Calculated properties

1. half-Heusler ScNiBi (space group No. 216): r2SCAN+rVV10 K0 103 GPa
2. Zr2SF (space group No. 194): PBE K0 99 GPa
3. Cs2CdGeTe4 (space group No. 121): r2SCAN K0 17 GPa
4. lanthanum aluminum iodide (La2Al2I) (space group No. 194): r2SCAN K0 50 GPa
5. intermetallic LiIr3 (space group No. 194): r2SCAN K0 254 GPa
6. intermetallic RhPdIn2 (space group No. 225): r2SCAN K0 152 GPa
7. intermetallic MnCo (space group No. 221): r2SCAN K0 206 GPa
8. alpha-LiFeO2-type lithium indium oxide: PBE K0 91 GPa